Calculations on Ga substituting for Sn in CrRu2Sn (R-3m) (1 in 8) with r2SCAN meta-GGA yield a substitution energy of -0.34 eV.
With GGA-PBEsol, we obtain for a germanium dopant on a tantalum site (Ge$_{\mathrm{Ta}}$) in NaBa$_3$TaO$_6$ (R$\bar{3}$c) (1 of 4 replaced) a substitution energy of 6.45 eV.
Calculations on Y substituting for Zr (site 1 of 4) in Zr5Te6 (P-3m1) (1 in 15) with HSE06 hybrid DFT yield a substitution energy of -0.49 eV.
Calculations on a nickel dopant on an iridium site (Ni$_{\mathrm{Ir}}$) (next to 10 Ir and 2 Mo) in MoIr$_7$ (Fm$\bar{3}$m) (1 of 28 replaced) with HSE06 hybrid DFT yield a substitution energy of 0.76 eV.
With DFT-LDA, we obtain for a tellurium dopant on a sulfur site (Te$_{\mathrm{S}}$) (next to 3 Sn) in HfSn$_3$S$_2$Se$_6$ (Pm) (1 of 8 replaced) (remark: doubtful: it includes the strain energy of another functional's geometry) a substitution energy of 0.71 eV.
With PBEsol+SOC, we obtain for Ga substituting for Si in SrAuSi (P-6m2) (1 in 8) a substitution energy of 0.18 eV.
With HSE06 hybrid DFT, we obtain for a zirconium dopant on a hafnium site (Zr$_{\mathrm{Hf}}$) in Hf$_3$VC$_4$ (Pm$\bar{3}$m) (1 of 12 replaced) a substitution energy of 0.16 eV.
With r2SCAN meta-GGA, we obtain for Ag substituting for Zn (next to 1 Al, 8 Au and 5 Zn) in Au5Zn4Al (P4/mmm) (1 in 16) a substitution energy of 0.15 eV.
With HSE06 hybrid DFT, we obtain for Sb substituting for Se (3-fold site) in LaCuSe2 (P21/c) (1 in 16) (remark: doubtful: it includes the strain energy of another functional's geometry) a substitution energy of 2.52 eV.
Calculations on Sn substituting for Al in Ti3AlC (R-3m) (1 in 7) with r²SCAN+SOC (remark: doubtful: it includes the strain energy of another functional's geometry) yield a substitution energy of -0.01 eV.
Calculations on a palladium dopant on an aluminum site (Pd$_{\mathrm{Al}}$) (next to 8 Al and 4 Rh) in Rh$_2$Al$_5$ (P6$_3$/mmc) (1 of 20 replaced) with PET-MAD-S 1.6 (machine-learned potential) yield a substitution energy of -0.29 eV.
Calculations on an antimony dopant on a tellurium site (Sb$_{\mathrm{Te}}$) in WMo$_3$Se$_6$Te$_2$ (P$\bar{6}$m2) (1 of 6 replaced) with rVV10 yield a substitution energy of 0.94 eV.
With GGA-PBEsol, we obtain for an arsenic dopant on a phosphorus site (As$_{\mathrm{P}}$) (4-fold site) in Sr$_2$Cu$_4$GeP$_3$ (P$\bar{4}$m2) (1 of 12 replaced) a substitution energy of 0.03 eV.
With GGA-PBEsol, we obtain for an antimony dopant on an iron site (Sb$_{\mathrm{Fe}}$) in cubic perovskite SrFeO$_3$ (1 of 7 replaced) a substitution energy of -0.09 eV.
Calculations on Te substituting for I (2-fold site) in Cd3SbClI2 (Pm) (1 in 8) with r2SCAN meta-GGA (remark: doubtful) yield a substitution energy of 1.51 eV.
With PET-OMat-S (machine-learned potential), we obtain for Ga substituting for Co (next to 4 Al, 4 Co and 4 Ta) in Ta2Co3Al3 (P-4m2) (1 in 12) a substitution energy of -0.29 eV.